Q: What does r²SCAN give for Rb2Zr(IO3)6 (R-3)?
A: The mean electron effective mass is 2.60 m_e.

Task: estimate the r2SCAN+rVV10 result for RuHBr4 (C2/c).
Answer: mean electron effective mass 21.00 m_e

Q: What does r²SCAN give for Li2TlAsS4 (I-42m)?
A: The mean electron effective mass is 1.00 m_e.

Q: What does r2SCAN+rVV10 give for LiSb2F7 (Pnma)?
A: The mean electron effective mass is 0.73 m_e.

Task: estimate the r2SCAN+U result for Rb3Pb2CoF9 (P-3m1).
Answer: mean electron effective mass 16.00 m_e

Task: estimate the r²SCAN result for AcBiO4 (I41/a).
Answer: mean electron effective mass 0.42 m_e

Task: estimate the r²SCAN result for N2H9InP2O8 (Fdd2).
Answer: mean electron effective mass 0.47 m_e

Q: What does r²SCAN give for GGG (GGG)?
A: The mean electron effective mass is 0.35 m_e.

Task: estimate the r²SCAN result for BaCu2S2 (Fddd).
Answer: mean electron effective mass 0.67 m_e

Task: estimate the r2SCAN+rVV10 result for Cs4CdSb2 (R-3m).
Answer: mean electron effective mass 0.29 m_e

Task: estimate the r²SCAN result for CsVIO6 (P312).
Answer: mean electron effective mass 6.40 m_e

Q: What does r2SCAN+rVV10 give for Ag2Pb3Br8 (C2/m)?
A: The mean electron effective mass is 0.55 m_e.

Q: What does r²SCAN give for LaTaO3(TeO3) (P-1)?
A: The mean electron effective mass is 6.70 m_e.

Task: estimate the r²SCAN result for γ-Ge3N4 (Fd-3m).
Answer: mean electron effective mass 0.42 m_e

Q: What does r2SCAN+rVV10 give for XeNO3F (P21/c)?
A: The mean electron effective mass is 3.40 m_e.

Task: estimate the r²SCAN result for K2Zn3SiAs4 (C222).
Answer: mean electron effective mass 0.26 m_e

Task: estimate the r2SCAN+rVV10 result for K6Br2Cl3F (C2/m).
Answer: mean electron effective mass 0.46 m_e

Task: estimate the r2SCAN+rVV10 result for C3H5AgOS2 (P21/c).
Answer: mean electron effective mass 2.30 m_e

Task: estimate the r2SCAN+rVV10 result for C14H17NO2S3 (P-1).
Answer: mean electron effective mass 18.00 m_e

Task: estimate the r2SCAN+rVV10 result for Li3YAc2Se6 (C2/m).
Answer: mean electron effective mass 0.56 m_e

Q: What does r2SCAN+rVV10 give for Cs2PtCl3F (Amm2)?
A: The mean electron effective mass is 1.20 m_e.

Task: estimate the r²SCAN result for CuHgPtO4 (Imma).
Answer: mean electron effective mass 0.45 m_e

Q: What does r2SCAN+rVV10 give for C8H8ClNO (Cc)?
A: The mean electron effective mass is 5.10 m_e.

Task: estimate the r²SCAN result for Pb2HgO2(SO4) (C2).
Answer: mean electron effective mass 0.97 m_e

Task: estimate the r2SCAN+rVV10 result for C11H12N2O3S (P-1).
Answer: mean electron effective mass 6.00 m_e

Q: What does r²SCAN give for La2Ti3O9 (P63/m)?
A: The mean electron effective mass is 12.00 m_e.

Task: estimate the r²SCAN result for AgCu2RuF8 (P-1).
Answer: mean electron effective mass 2.50 m_e

Task: estimate the r2SCAN+rVV10 result for SrZnAsCl (R-3m).
Answer: mean electron effective mass 0.15 m_e

Q: What does r2SCAN+U give for Fe2V2O7 (C2/m)?
A: The mean electron effective mass is 4.40 m_e.

Task: estimate the r²SCAN result for Ba2CuSn2F14 (C2/c).
Answer: mean electron effective mass 24.00 m_e

Q: What does r²SCAN give for HgPdF4 (P21/c)?
A: The mean electron effective mass is 0.55 m_e.

Task: estimate the r²SCAN result for SrAgSF (P4/nmm).
Answer: mean electron effective mass 0.41 m_e